We ran MS2 on cubanite (CuFe2S3) in Pnma (remark: in its own antiferromagnetic order) and found that its magnetic moment per atom is 0.00 Bohr magnetons per atom.
When potassium iron oxide (KFeO2) in Pbca is calculated with LAK (remark: in its own antiferromagnetic order), the magnetic moment per atom is 0.00 Bohr magnetons per atom.
When tetragonal CsO2 is calculated with rVV10, the magnetic moment per atom is 0.33 Bohr magnetons per atom.
When C15 HfCo2 is calculated with PBE+D3, the magnetic moment per atom is 0.32 Bohr magnetons per atom.